Simulation summary

compound  symmetry  method  RPA energy relative to competing phases [meV per atom]
cubic K2CsP  Fm-3m  the RPA on the rivals' mixture (on r2SCAN's orbitals)  18
Au5CdSi  P4/mmm  the RPA on the rivals' mixture (on r2SCAN's orbitals)  36
TiWP4  Cm  the RPA on the rivals' mixture (on r2SCAN's orbitals)  -5